Computed values

2D heterojunction of monolayer ZrS2 and polar α-In2Se3-structured monolayer Al2Se3, 1×1/1×1 stack, matching strain applied to the polar layer, its 6-fold side facing ZrS2 and its polarization P pointing away by rev-vdW-DF2 (remark: not checked against measurements) -> ΔE_v (ZrS2 edge minus polar-layer edge) -0.172 eV, ZrS2 VBM with respect to the vacuum level below the polar layer -4.742 eV, E_CBM(ZrS2) − E_CBM(polar layer) -0.551 eV, conduction-band minimum (CBM) energy of ZrS2, with the vacuum level below the polar layer set to zero -3.633 eV
HfS2 monolayer on a polar CuGaP2Se6 monolayer, √3×√3/1×1 supercell, twist angle 30°, polar layer strained to match, its polarization pointing toward HfS2, which is on its Cu side by rev-vdW-DF2 (remark: not checked against measurements) -> ΔE_v (HfS2 edge minus polar-layer edge) -0.953 eV, HfS2 VBM with respect to the vacuum level below the polar layer -6.690 eV, E_CBM(HfS2) − E_CBM(polar layer) -0.680 eV, conduction-band minimum (CBM) energy of HfS2, with the vacuum level below the polar layer set to zero -5.499 eV